Task: estimate the DFT-r2SCAN result for Ca5Bi in Cmmm (remark: metallic, and in good metals electrons carry most of the heat).
Answer: Pugh's ratio B/G 1.47, speed of longitudinal sound waves 3.75 km s⁻¹, transverse acoustic velocity 2.24 km s⁻¹, Debye velocity 2.48 km s⁻¹, ΘD 223 K and minimal lattice thermal conductivity (k_min) 0.42 W/(m·K)

Q: What does r2SCAN+rVV10 give for InVTe3 in P2_1/m?
A: The magnetic transition temperature from mean-field theory (MFT) is 1320 K, the asymptotic Curie temperature is 1300 K, the spin wave (SW) bandwidth WSW is 545 meV and the maximum spin-wave velocity is 13 km s⁻¹.

Task: estimate the r2SCAN+U result for MgZnMn2O6 in R3.
Answer: CBM effective mass 3.20 m_e

Q: What does DFT-r2SCAN give for GdPdPtIn in P6_3mc?
A: The R at λ = 450 nm is 40 %, the R at λ = 550 nm is 41 %, the R at λ = 633 nm is 53 % and the R at λ = 650 nm is 55 %.

Task: estimate the DFT-HSE06 result for SrAlB3O7 in Cmme.
Answer: calculated band gap 7.43 eV

Task: estimate the DFT-r2SCAN result for V2Ni9Sb in P4/mmm.
Answer: logarithmic derivative of the magnetic moment with respect to volume 4.27 and K 210 GPa

Task: estimate the DFT-r2SCAN result for MnRh3 in Pm-3m.
Answer: V/N 13.7 Å³/atom

Task: estimate the r2SCAN+rVV10 result for C10H6N2O6Re2 in P2_1/m.
Answer: NN C–H separation 1.08 Å, NN C–O separation 1.15 Å, NN C–N separation 1.33 Å and NN Re–H separation 1.86 Å

Q: What does DFT-HSE06 give for Ca2BN2 in I4/mmm?
A: The calculated band gap is 0.00 eV.

Task: estimate the r2SCAN shifted to the HSE06 gap result for ZnBeSe2 in Pmn2_1.
Answer: optical absorption edge at 1 μm⁻¹ (direct transitions only) 3.59 eV, calculated offset of the absorption onset above the band gap 0.16 eV, optical absorption edge at 10 μm⁻¹ (direct transitions only) 4.63 eV, direct contribution to the absorption coefficient at 589 nm 0.00 per μm and maximum theoretical PV efficiency for a 0.5-micrometer-thick absorber (direct absorption only) 1.0 %

Task: estimate the DFT-r2SCAN result for Rb3Pa2O5F2 in I4/mmm.
Answer: calculated band gap 0.00 eV

Q: What does r2SCAN+rVV10 give for Sr2IrBiN in P4/mmm?
A: The R at λ = 450 nm is 41 %, the R at λ = 550 nm is 47 %, the R at λ = 633 nm is 50 % and the R at λ = 650 nm is 51 %.

Q: What does DFT-r2SCAN give for Ba2AuZn4Ge3 in P-4m2?
A: The 4s orbital population per Ge atom (occupied states) is 1.7, the occupied Ge 4s band centre relative to EF is -8.43 eV, the 4p orbital population per Ge atom (occupied states) is 4.0 and the occupied Ge 4p band centre relative to EF is -2.52 eV.

Q: What does DFT-r2SCAN give for TaFe3B2 in P6/mmm?
A: The 5d orbital population per Ta atom (occupied states) is 3.9, the occupied Ta 5d band centre relative to EF is -3.08 eV, the 3d orbital population per Fe atom (occupied states) is 6.8, the occupied Fe 3d band centre relative to EF is -2.97 eV, the 2p orbital population per B atom (occupied states) is 2.7 and the occupied B 2p band centre relative to EF is -4.43 eV.

Q: What does DFT-r2SCAN give for Na4Pu3SbS8 in R-3m?
A: The spontaneous magnetization is 0.46 T.

Task: estimate the DFT-r2SCAN result for SrPt in P63/mmc.
Answer: formation enthalpy -0.90 eV atom⁻¹